First-principles data

| crystal | space group | case | method | remark | conduction-band effective mass [m0] |
|---|---|---|---|---|---|
| tetragonal BeFeSi | No. 107 | - | HSE06 hybrid DFT | - | 1.44 |
| rhombohedral CB₄Cl₆O | No. 160 | under +3% shear between [112̄0] and [0001] | r²SCAN+D3(BJ) | doubtful: two programs disagree under rVV10 | 2.30 |
| LaKSeTe | R3m | - | DFT (PBEsol) | - | 0.59 |
| monoclinic InLu₅N₆ | No. 12 | - | r2SCAN meta-GGA | - | 0.28 |
| monoclinic C₁₈H₁₄N₂S₄ | No. 14 | under biaxial strain of +1% in the (100) plane | mTASK | doubtful | 3.96 |
| chalcopyrite CuBSe2 | I-42d | - | MS-PBEl | - | 0.42 |
| rhombohedral Ba₂LaSbO₆ | No. 148 | under biaxial strain of -0.5% in the (0001) plane | DFT (PBEsol) | - | 0.63 |
| tetragonal Mg₂GeO₄ | No. 122 | - | r2SCAN meta-GGA | - | 0.37 |
| BiTlF6 | Fm-3m | +2.4% uniaxial strain along [001] | HLE17 | - | 0.51 |
| rhombohedral CsCN | No. 160 | - | HSE06 hybrid DFT | - | 0.69 |
| delafossite ScCuO₂ | No. 166 | under biaxial strain of +1.5% in the (0001) plane | PBEsol+U | - | 0.78 |
| orthorhombic Rb₂AgAuCl₅F | No. 42 | - | DFT (PBEsol) | - | 0.42 |
| trigonal PbMg₂SeTe₂ | No. 156 | at p = 2 GPa | DFT (PBEsol) | - | 0.67 |
| monoclinic AsSb₃S₃Te₃ | No. 6 | - | r²SCAN+D3(BJ) | doubtful: the gap is so narrow that the bands may be inverted | 0.19 |
| GaNF | C2/m | - | MVS | - | 0.84 |
| trigonal Cd₃Zn₃SeTe₅ | No. 156 | - | r2SCAN meta-GGA | - | 0.13 |
| triclinic C₁₃H₁₂N₂O₂ | No. 2 | +2.4% biaxial strain in (001), no Poisson relaxation | r²SCAN+D4 | - | 8.75 |
| orthorhombic Na₃ClI₂ | No. 44 | - | DFT-LDA | - | 0.36 |
| monoclinic C₄H₄N₆O₅ | No. 14 | - | HSE06+D3 | - | 2.04 |
| triclinic C₆H₁₄P₄O₄Te₂ | No. 2 | under biaxial strain of +2.4% in the (001) plane | TASK | - | 0.96 |
| rhombohedral Ga₃In₄As₄Sb₃ | No. 160 | at p = 8 GPa | DFT (PBEsol) | doubtful: the gap is so narrow that the bands may be inverted | 0.03 |
| tetragonal HfV₂WO₁₀ | No. 75 | at p = 10 GPa | DFT-LDA | doubtful | 1.35 |
| tetragonal LuAgS₂ | No. 109 | - | BLYP+D3 | doubtful | 0.27 |
| thiourea phase V (CH₄N₂S) | - | - | OFR2 | - | 1.46 |